compound & symmetry & case & functional & remark & energy of substitution [eV] \\
\hline
cubic HgReO₃ & Pm-3m & indium-for-rhenium substitution (In_Re), substituted fraction x = 1/8 & DFT-PBE & doubtful & 0.00 \\
monoclinic ZnWO₄ & - & tantalum-for-tungsten substitution (Ta_W), substituted fraction x = 1/4 & DFT-PBE & doubtful & -0.19 \\
Ga3AlN2P2 & Cm & S substituting for N (next to 4 Ga), 1 in 8 & DFT-PBEsol & - & -0.09 \\
tetragonal ordered MgSn₀.₅Si₀.₅N₂ & I-4 & germanium-for-silicon substitution (Ge_Si), substituted fraction x = 1/4 & PET-OMat-S (machine-learned potential) & - & 2.33 \\
NbWSe4 & P-6m2 & Sb substituting for W, 1 in 4 & r2SCAN+rVV10 & doubtful: the cells may differ in a second way, such as a distortion that only some of them made, so their differences needn't come from the stated change & 3.63 \\
1T-RhTe₂ & P-3m1 & phosphorus-for-tellurium substitution (P_Te), substituted fraction x = 1/18 & DFT (LDA) & doubtful: it includes the strain energy of another functional's geometry & 0.54 \\
cubic V₆Ni₁₆Si₇ & Fm-3m & antimony-for-silicon substitution (Sb_Si) (site 2 of 2), substituted fraction x = 1/7 & optB86b-vdW & doubtful: it includes the strain energy of another functional's geometry & 2.71 \\
monoclinic ordered Ga₀.₆Al₀.₄As & Cm & zinc-for-gallium substitution (Zn_Ga) (site 2 of 2), substituted fraction x = 1/9 & WC & doubtful: it includes the strain energy of another functional's geometry & 0.95 \\
trigonal HfO₂ & P-3m1 & selenium-for-oxygen substitution (Se_O), substituted fraction x = 1/18 & r2SCAN+rVV10 & doubtful: it includes the strain energy of another functional's geometry & 3.72 \\
cubic Laves phase YIr₂ & - & silver-for-iridium substitution (Ag_Ir), substituted fraction x = 1/16 & DFT (LDA) & doubtful: it includes the strain energy of another functional's geometry & 1.08 \\
Sb4Se3Te3 & - & P substituting for Se (site 3 of 3) in a sheet, 1 in 6 & DFT (LDA) & doubtful & 1.43 \\
monoclinic Zn₂Al₅ & C2/m & mercury-for-zinc substitution (Hg_Zn), substituted fraction x = 1/10 & r2SCAN+rVV10 & doubtful: it includes the strain energy of another functional's geometry & 0.50 \\
α-Si₃N₄ & - & bismuth-for-silicon substitution (Bi_Si) (site 2 of 2), substituted fraction x = 1/12 & SCAN & doubtful: it includes the strain energy of another functional's geometry & 8.82 \\
defect chalcopyrite HgGa₂Se₄ & - & antimony-for-selenium substitution (Sb_Se), substituted fraction x = 1/20 & PET-OMat-S (machine-learned potential) & - & 1.62 \\
orthorhombic ordered GeS₀.₅Se₀.₅ & Pmn2₁ & gallium-for-germanium substitution (Ga_Ge) (next to 3 S), substituted fraction x = 1/16 & MACE-MPA-0 (machine-learned potential) & doubtful: it includes the strain energy of another functional's geometry & -0.05 \\
trigonal MgHg₃Zn₂O₆ & P3m1 & gallium-for-zinc substitution (Ga_Zn) (site 2 of 2), substituted fraction x = 1/6 & rVV10 & - & -1.53 \\